First-principles data

1. dirubidium manganese tetrachloride [I4/mmm]: r²SCAN+U+rVV10 (remark: without LO-TO splitting) highest zone-center phonon 263 cm⁻¹
2. As2 Ba2 Zn1 [Ibam]: r²SCAN + spin-orbit coupling (remark: The undoped crystal's own electrons and holes change the coefficient by 10 μV/K or more up to 10¹⁹ per cm³ at 900 K, and the second set's often at heavier doping and lower temperature too. Those values hang on the gap, and on giving electrons and holes the same relaxation time. r2SCAN usually makes a gap too narrow. HSE06 gives these bands a gap of 1.11 eV) undoped conductivity over relaxation time (a, 600 K) 0.0011 ×10¹⁸ per Ω m s, undoped conductivity over relaxation time (a, 900 K) 0.039 ×10¹⁸ per Ω m s, undoped conductivity over relaxation time (b, 600 K) 0.0015 ×10¹⁸ per Ω m s, undoped conductivity over relaxation time (b, 900 K) 0.050 ×10¹⁸ per Ω m s, undoped conductivity over relaxation time (c, 600 K) 0.0035 ×10¹⁸ per Ω m s, undoped conductivity over relaxation time (c, 900 K) 0.10 ×10¹⁸ per Ω m s
3. LaTiSbO6 [P312]: r2SCAN (remark: signs depend on the cell's orientation) electrons' part of the Pockels coefficient (r22) -0.29 pm/V, electrons' part of the Pockels coefficient (r41) 0.00 pm/V
4. BaCoTeO6 [C2]: r²SCAN+U and HSE06 largest longitudinal e 0.31 C/m², largest longitudinal d 3.4 pC/N, largest shear d 7.2 pC/N, size of hydrostatic d 0.4 pC/N, largest longitudinal g 31.6 mV m/N, largest thickness coupling k2 0.4 %